| crystal | space group | case | method | remark | result |
|---|---|---|---|---|---|
| underdense amorphous InGaZnO4 of density 5.24 g/cm³ | - | O atom (bonded to 2 In and 2 Zn; to 2 In, 1 Ga and 1 Zn without the defect; 3.61 Å from the defect) at an O vacancy (charge 0; the missing O was bonded to 2 Ga and 1 Zn; nearest metals Zn at 1.5 Å, Ga at 1.5 Å, Ga at 2.6 Å, In at 3.3 Å and In at 3.8 Å) | r2SCAN | such values missed their lab check; a learned potential made the glass; includes a lasting rearrangement of the glass | quadrupole coupling C_Q of ¹⁷O 2.93 MHz; field-gradient asymmetry η 0.43 |
| 4H-SiC | - | Va_Si–H_i pair, 4H polytype, charge -1, spin 1, on the hexagonal site of Si, about C3v symmetry, nucleus: C with 4 Si at 1.88 to 1.90 Å, 2.97 Å from the atom with the most spin, mean of 6 alike | DD-PBE0 on HSE06 geometries | - | isotropic ¹³C hyperfine coupling a 6.01 MHz; axial ¹³C hyperfine coupling b (A∥ = a + 2b) 2.11 MHz; net spin on the atom (in its Voronoi cell) 0.037 electrons |
| SiF2I_ad → SiFI_ad + F_ad on PtSi (011) (Si-terminated, axes b < a < c) | - | - | rev-vdW-DF2 | - | F-Si distance in the transition state (breaking bond) 2.10 Å; magnitude of the transition state's imaginary frequency (rigid slab) 60 cm-1; net Bader charge on the adsorbate in the transition state -0.29 e; zero-point correction to the forward barrier -0.03 eV |
| cubic Al | #225 | O_i, most stable site, O next to 4 Al | r2SCAN | rough, from a coarse k-mesh | relaxation volume 7.7 Å³ |